DFT results

| Compound | Case | Functional | Result |
|---|---|---|---|
| hexagonal cesium magnesium chloride | ε_biax = +1% in the (0001) plane, all other strains zero | PBE | lowest zone-centre optic mode frequency (negative when imaginary) 26.86 cm^-1; one-third of the trace of the high-frequency dielectric tensor 2.589; n_∞ (orientational average) 1.609; birefringence (n_e − n_o) 0.019 |
| boron nitride | atomically thin sheet, isotropic in-plane strain of +1% | rev-vdW-DF2 | lowest zone-centre optic mode frequency (negative when imaginary) 806.8 cm^-1 |